With r2SCAN molecular dynamics, we obtain for the recoil ejection of Mg from the surface of clean MgO(100) surface (PKA: Mg, 5 Mg-O bonds to the surface, depth 0.04 Å below the highest atom, recoil energy 18.21 eV at polar angle 50° from the outward normal, random unblocked azimuth, 1.41 nm² cell, 0 K, single MD trajectory) an instantaneous Ek of Mg in the surface-normal direction at 6.9 fs of 6.98 eV, an instantaneous Ek of Mg in the surface-normal direction at 13.82 fs of 7.19 eV, an instantaneous Ek of Mg in the surface-normal direction at 20.59 fs of 6.53 eV, an instantaneous Ek of Mg in the surface-normal direction at 28.21 fs of 4.94 eV, an instantaneous Ek of Mg in the surface-normal direction at 36.98 fs of 3.38 eV and an instantaneous Ek of Mg in the surface-normal direction at 47.12 fs of 2.22 eV.